Calculated properties

| Crystal | Symmetry | Theory | Mean Bader charge (Ba) [e] | Mean Bader charge (Pd) [e] | Mean Bader charge (Au) [e] | Mean Bader charge (Zn) [e] |
|---|---|---|---|---|---|---|
| Ba₂PdAu₃Zn₄ | P-4m2, No. 115 | r2SCAN | 1.32 | -0.68 | -1.00 | 0.26 |